{"compound": "dissociation step O2(a) → 2 O(a) over Rh(111) with an adlayer of 9.9 CO per nm²", "system": "1.01 nm² cell", "method": "RPBE//rev-vdW-DF2", "remark": "the reactant is unbound in this method, so this means little", "activation energy from the adsorbed reactant [eV]": 0.22}